First-principles data

Ni₅Co₆ (C2/m, No. 12) by PBEsol -> net magnetic moment μ 1.18 μB/atom
FeCo5Zn2 (I4/mmm), (100) surface, 5.9 Å film by PET-OMat-S (machine-learned potential) -> γ_surf 1.95 J/m²